RPBE on rescaled r2SCAN geometries (VASP) predicts that interstitial N atom at an intrinsic stacking fault (ISF) on (111) in cubic Ag (Fm$\bar{3}$m) (remark: not checked against measurements) has a segregation energy at the lowest-energy site in the fault (negative = bound) of -0.152 eV.